Computed values

## amorphous HfO2 with 6.7 OH per nm², reaction [C5H7O2]* + Ru(EtCp)2 → EtCp* + [C5H7O2]Ru(EtCp)* (Ru(EtCp)2 = bis(ethylcyclopentadienyl)ruthenium) at a full inhibitor layer of acetylacetone (enol) (bound by Hacac + OH* → C5H7O2* + H2O; 3.3 per nm²), less one molecule per cell,, 1.19 nm² cell, gas at 10 Pa
transition-state theory on optB88-vdW//r²SCAN+rVV10 results
remark: not checked against measurements; crowded by its periodic images; from a constrained structure, not a true saddle; one patch of a glass that a learned potential made; with estimated vibrations
lg(k/s⁻¹) for the reaction starting from the adsorbed state, 250 °C: -34.7